Computed values

Crystal & Space group & System & Method & Calculated electronic band gap [eV] \\
\hline
W₂S₃Se & Cm & -1% biaxial strain in the (100) plane & PBE0 & 2.05 \\